- AgBi2AsS2 [I-4m2], at 1 GPa: r2SCAN+D4 near-Fermi-level density of states (DOS, window half-width ≈ 0.2 eV) 0.243 states/eV per atom
- Ta2W2Cu [C2/m], on the lattice of Ta2W2Mo: DFT (r2SCAN) near-Fermi-level density of states (DOS, window half-width ≈ 0.2 eV) 0.882 states/eV per atom
- RuRh2Pt [I-4m2], +1.5% uniaxial strain along [001]: hybrid DFT (HSE06) near-Fermi-level density of states (DOS, window half-width ≈ 0.2 eV) 0.881 states/eV per atom, ⟨vF⟩ 5.803 10⁵ m/s, strain energy per atom 3.074 meV atom⁻¹, σ (uniaxial, tension positive) 4.858 GPa
- CoPt3 [Pm-3m], -3% biaxial strain in the (001) plane: hybrid DFT (HSE06) near-Fermi-level density of states (DOS, window half-width ≈ 0.2 eV) 0.465 states/eV per atom, spin polarisation in the vicinity of the Fermi level 1.23 %, maximum atom-resolved spin moment 2.475 μB, strain energy per atom 26.04 meV atom⁻¹, average of the two in-plane principal stresses (tension taken as positive) -10.67 GPa [experiment: unstrained CoPt3 (Cu3Au type, Pm-3m): ordered moment 1.64 μB (for Co, atomically ordered)]
- Cu2ZnPbO4 [C2/m], on the lattice of Cu2ZnSnO4: DFT (r2SCAN) near-Fermi-level density of states (DOS, window half-width ≈ 0.2 eV) 0.248 states/eV per atom
- AgZrZn2 [Amm2]: BEEF-vdW near-Fermi-level density of states (DOS, window half-width ≈ 0.2 eV) 0.545 states/eV per atom, ⟨vF⟩ 4.564 10⁵ m/s
- CrB3 [R-3m]: DFT-LDA (remark: doubtful: the average over energy may be far from the value at the Fermi level itself, and can even change the other way) near-Fermi-level density of states (DOS, window half-width ≈ 0.2 eV) 0.170 states/eV per atom
- SrLaAg2Pb2 [P-3m1]: DFT (r2SCAN) near-Fermi-level density of states (DOS, window half-width ≈ 0.2 eV) 0.474 states/eV per atom
- NbPd2 [Immm]: hybrid DFT (HSE06) near-Fermi-level density of states (DOS, window half-width ≈ 0.2 eV) 0.482 states/eV per atom, ⟨vF⟩ 6.765 10⁵ m/s
- BaSrLi [I4mm]: DFT (r2SCAN) near-Fermi-level density of states (DOS, window half-width ≈ 0.2 eV) 1.291 states/eV per atom, ħω_p (directional average) 3.027 eV, intraband plasma energy for polarisation parallel to the basal plane 2.977 eV, c-axis Drude plasma frequency 3.125 eV, (ρλ)_avg over directions 21.67 10⁻¹⁶ Ω m², in-plane ρλ product 22.10 10⁻¹⁶ Ω m²
- fluorite-type CoSi2, +1% biaxial strain in the (001) plane: OFR2 near-Fermi-level density of states (DOS, window half-width ≈ 0.2 eV) 0.345 states/eV per atom, ⟨vF⟩ 7.396 10⁵ m/s, strain energy per atom 1.591 meV atom⁻¹, average of the two in-plane principal stresses (tension taken as positive) 2.271 GPa
- V3Te2 [I4/mmm]: hybrid DFT (HSE06) near-Fermi-level density of states (DOS, window half-width ≈ 0.2 eV) 0.565 states/eV per atom